[r2SCAN+U] BaYFe4O7 [C2]: electron DOS mass m_de = 20 m_e, effective conduction band density of states (300 K) = 2.3e+21 cm⁻³, energy separation to the next conduction band of the same spin = 0.51 eV, hole effective mass m_h* = 8.4 m_e, density of states effective mass of holes = 7.3 m_e, N_V (300 K) = 4.9e+20 cm⁻³